{"compound": "amorphous In2O3 on Si", "method": "dielectric-dependent PBE0", "remark": "a learned potential made the glass; this method failed its lab check", "calculated insulator bandgap E_g [eV]": 2.353}